BiGaCl4 in C2/c was studied in r2SCAN+rVV10 shifted to the HSE06 gap, where its refractive index at long wavelengths equals 2.07, its electronic permittivity equals 4.27, its refractive index at 589 nm equals 2.16, its birefringence at long wavelengths equals 0.120, its birefringence at 589 nm equals 0.151 and its Abbe number equals 14.